Crystal, Space group, Theory, L* (CIELAB colour), a* value, CIELAB b*, Metric chroma C*ab
rhombohedral Au2Pt7Ba3, "R-3m, no. 166", DFT-r2SCAN, 79, 0.00, 5, 5
orthorhombic BiPbNa, "Cmc2_1, no. 36", r2SCAN+rVV10, 80, -1, -5, 5
hexagonal GaTa4C2S, "P-6m2, no. 187", DFT-r2SCAN, 77, 9, 5, 10
orthorhombic InPt2Y, "Amm2, no. 38", DFT-r2SCAN, 78, 6, 3, 7
tetragonal Al3Ti2, "P4/m, no. 83", DFT-r2SCAN, 77, 0.00, 1, 1
orthorhombic Pd4SbP, "Cmc2_1, no. 36", DFT-r2SCAN, 80, 1, 6, 6
monoclinic In3Au2La, "C2/m, no. 12", DFT-r2SCAN, 84, 0.00, 4, 4
cubic Mg3NaK4F12, "Im-3m, no. 229", DFT-r2SCAN, 14, -1, -4, 4